[scalar-relativistic r2SCAN] an isolated pair of neutral Al and Ge atoms, lowest electronic state found, the interaction energy over the bare nuclei's repulsion (remark: not checked against measurements): interatomic screening function at 0.2 Å separation = 0.266, interatomic screening function at 0.25 Å separation = 0.208, interatomic screening function at 0.3 Å separation = 0.164, interatomic screening function at 0.35 Å separation = 0.129, interatomic screening function at 0.4 Å separation = 0.103, interatomic screening function at 0.45 Å separation = 0.0835
[scalar-relativistic r2SCAN] free pair of neutral zirconium and iodine atoms, lowest state found, φ defined by V(r) = (Z_1Z_2e²/4πε_0r)φ(r) (remark: not checked against measurements): interatomic screening function at 0.8 Å separation = 0.0163, interatomic screening function at 0.9 Å separation = 0.0116, interatomic screening function at 1 Å separation = 0.00859
[scalar-relativistic r2SCAN] free pair of neutral selenium and indium atoms, lowest state found, φ defined by V(r) = (Z_1Z_2e²/4πε_0r)φ(r) (remark: not checked against measurements): interatomic screening function at 1.4 Å separation = 0.00177, interatomic screening function at 1.5 Å separation = 0.00118, interatomic screening function at 1.6 Å separation = 0.000741, interatomic screening function at 1.8 Å separation = 0.000175, interatomic screening function at 2 Å separation = -0.000123, interatomic screening function at 2.2 Å separation = -0.000262
[scalar-relativistic r2SCAN] free pair of neutral vanadium and gallium atoms, lowest state found, φ defined by V(r) = (Z_1Z_2e²/4πε_0r)φ(r) (remark: not checked against measurements): interatomic screening function at 0.6 Å separation = 0.0375, interatomic screening function at 0.7 Å separation = 0.0255, interatomic screening function at 0.8 Å separation = 0.0181
[scalar-relativistic r2SCAN] free pair of neutral germanium and antimony atoms, lowest state found, φ defined by V(r) = (Z_1Z_2e²/4πε_0r)φ(r) (remark: not checked against measurements): interatomic screening function at 0.7 Å separation = 0.0234, interatomic screening function at 0.8 Å separation = 0.0163, interatomic screening function at 0.9 Å separation = 0.0112, interatomic screening function at 1 Å separation = 0.00763, interatomic screening function at 1.1 Å separation = 0.00526, interatomic screening function at 1.2 Å separation = 0.00366
[scalar-relativistic r2SCAN] free pair of neutral magnesium and silver atoms, lowest state found, φ defined by V(r) = (Z_1Z_2e²/4πε_0r)φ(r) (remark: not checked against measurements): interatomic screening function at 1.1 Å separation = 0.00844, interatomic screening function at 1.2 Å separation = 0.00584, interatomic screening function at 1.3 Å separation = 0.00404, interatomic screening function at 1.4 Å separation = 0.00279, interatomic screening function at 1.5 Å separation = 0.00192, interatomic screening function at 1.6 Å separation = 0.00129
[scalar-relativistic r2SCAN] free pair of neutral chromium and strontium atoms, lowest state found, φ defined by V(r) = (Z_1Z_2e²/4πε_0r)φ(r) (remark: not checked against measurements): interatomic screening function at 0.6 Å separation = 0.0398, interatomic screening function at 0.7 Å separation = 0.0276, interatomic screening function at 0.8 Å separation = 0.0189, interatomic screening function at 0.9 Å separation = 0.0129, interatomic screening function at 1 Å separation = 0.00907, interatomic screening function at 1.1 Å separation = 0.00636
[scalar-relativistic r2SCAN] free pair of neutral helium and mercury atoms, lowest state found, φ defined by V(r) = (Z_1Z_2e²/4πε_0r)φ(r) (remark: not checked against measurements): interatomic screening function at 0.35 Å separation = 0.112, interatomic screening function at 0.4 Å separation = 0.0905, interatomic screening function at 0.45 Å separation = 0.0735, interatomic screening function at 0.5 Å separation = 0.0600, interatomic screening function at 0.6 Å separation = 0.0411, interatomic screening function at 0.7 Å separation = 0.0289
[scalar-relativistic r2SCAN] free pair of neutral bromine and platinum atoms, lowest state found, φ defined by V(r) = (Z_1Z_2e²/4πε_0r)φ(r) (remark: not checked against measurements; lacks spin-orbit coupling, which matters here): interatomic screening function at 1.1 Å separation = 0.00380, interatomic screening function at 1.2 Å separation = 0.00256, interatomic screening function at 1.3 Å separation = 0.00170, interatomic screening function at 1.4 Å separation = 0.00111, interatomic screening function at 1.5 Å separation = 0.000683, interatomic screening function at 1.6 Å separation = 0.000385
[scalar-relativistic r2SCAN] free pair of neutral nitrogen and iridium atoms, lowest state found, φ defined by V(r) = (Z_1Z_2e²/4πε_0r)φ(r) (remark: not checked against measurements): interatomic screening function at 0.2 Å separation = 0.218, interatomic screening function at 0.25 Å separation = 0.167, interatomic screening function at 0.3 Å separation = 0.131, interatomic screening function at 0.35 Å separation = 0.102, interatomic screening function at 0.4 Å separation = 0.0806, interatomic screening function at 0.45 Å separation = 0.0645
[scalar-relativistic r2SCAN] free pair of neutral chlorine and bromine atoms, lowest state found, φ defined by V(r) = (Z_1Z_2e²/4πε_0r)φ(r) (remark: not checked against measurements): interatomic screening function at 0.5 Å separation = 0.0683, interatomic screening function at 0.6 Å separation = 0.0455, interatomic screening function at 0.7 Å separation = 0.0322, interatomic screening function at 0.8 Å separation = 0.0239, interatomic screening function at 0.9 Å separation = 0.0178, interatomic screening function at 1 Å separation = 0.0131
[scalar-relativistic r2SCAN] free pair of neutral arsenic and hafnium atoms, lowest state found, φ defined by V(r) = (Z_1Z_2e²/4πε_0r)φ(r) (remark: not checked against measurements; lacks spin-orbit coupling, which matters here): interatomic screening function at 1.6 Å separation = 0.000516, interatomic screening function at 1.8 Å separation = 9.82e-05, interatomic screening function at 2 Å separation = -0.000123, interatomic screening function at 2.2 Å separation = -0.000217